{"formula": "orthorhombic Nb15Mn", "sg": "Cmmm", "xc": "r2SCAN", "density [g/cm^3]": 8.595, "⟨dNN⟩ [angstrom]": 2.783, "unit-cell edge length a [angstrom]": 6.537, "length of lattice vector b [angstrom]": 9.253, "cell parameter along the c axis [angstrom]": 9.254, "average distance from the Mn site to its 8 nearest neighbors [angstrom]": 2.771}
{"formula": "Cd2AlNS2", "sg": "Cmc21", "xc": "HSE06", "density [g/cm^3]": 4.756, "⟨dNN⟩ [angstrom]": 2.131, "unit-cell edge length a [angstrom]": 11.87, "length of lattice vector b [angstrom]": 6.628, "cell parameter along the c axis [angstrom]": 5.855, "mean radius of the first coordination shell around the cadmium site [angstrom]": 2.222}